First-principles data

formula & symmetry & method & result \\
\hline
La4YC10 & Fmmm & DFT (r2SCAN) & L* 87; CIE a* 0.00; CIELAB b* 60; chroma C* 60 \\
strontium tin fluoride SrSn2F6 & C2/c & DFT (r2SCAN) & distance to the convex hull 38 meV per atom; cohesive energy of the solid 4.51 eV per atom; calculated density 4.76 g/cm3; E_form (SOC) -2.988 eV per atom \\
intermetallic La5Ru2Pd & I4/mcm & DFT (r2SCAN) & interband ε2 at 3 eV 15; interband ε2 at 5 eV 6.3 \\
barium gallium aluminum hydride BaGaAlH2 & P3m1 & hybrid DFT (HSE06) & theoretical E_gap 0.00 eV \\
Gd2MgGe2 & P4/mbm & DFT (r2SCAN) & maximum ρλ over the transport axes 87.2 ×10⁻¹⁶ Ω m² \\
ZnGe13Si17P & Pm & DFT (r2SCAN) & cell volume per atom 21.1 Å3/atom \\
potassium lithium chromium bromide K2LiCrBr6 & P-3m1 & r²SCAN+U+rVV10 shifted to the HSE06 gap & refractive index perpendicular to the c axis at 589 nm 1.94; real part of the refractive index for E ∥ c at 589 nm 1.93 \\
intermetallic TiNb4Zn & P4/mmm & DFT (r2SCAN) & mean Bader effective charge QB of Ti 0.85 e; mean Bader effective charge QB of Nb -0.05 e; mean Bader effective charge QB of Zn -0.65 e \\